Computed values

formula & case & functional & remark & highest-frequency Γ mode without LO–TO splitting [cm^-1] \\
\hline
Ga2SeS & two-dimensional (2D) nanosheet, in-plane strain: +4.5%, biaxial & GGA-PBEsol & without LO-TO splitting & 315 \\